Ruddlesden-Popper Sr2SnO4, stress-free / r²SCAN+rVV10 (remark: not checked against measurements) / energy relative to 1 perovskite SrSnO3 + 1 rock-salt SrO: -103.6 meV per formula unit